Computed values

According to r2SCAN, As2P2Te (P212121) has a magnetic moment of 0.0 Bohr magnetons per atom. According to r2SCAN, KYb(CO3)2 (R-3) (remark: the magnetic order is undecided) has a magnetic moment of 0.1 Bohr magnetons per atom. According to r2SCAN, MgNiGa2 (Cmcm) has a ρ of 6.06 g/cm3, an energy relative to competing phases of -11 meV per atom, a cohesive energy per atom of 3.35 eV per atom and a total DOS at the Fermi energy of 0.33 per eV per atom. According to r2SCAN, KUTaO6 (P4/nmm) has a ρ of 6.82 g/cm3, an energy relative to competing phases of 43 meV per atom and a cohesive energy per atom of 6.52 eV per atom. In experiments on Tl2O3 (Ia-3), the density is 10.11 g/cm³ and the cohesive energy is 3.12 eV per atom (heats of formation). According to r2SCAN, Tl2O3 (Fddd) has a ρ of 9.53 g/cm3, an energy relative to competing phases of 148 meV per atom and a cohesive energy per atom of 3.17 eV per atom. According to PBE, UIrSn2 (C2/m) has a mean atomic volume of 24 Å3/atom. At the r2SCAN level, LaNi3Si3 (Pm-3n) shows a magnetic moment of 0.0 Bohr magnetons per atom. According to r2SCAN+rVV10, Cs4HgBi2 (R-3m) has a ρ of 4.90 g/cm3, an energy relative to competing phases of -25 meV per atom and a cohesive energy per atom of 1.81 eV per atom.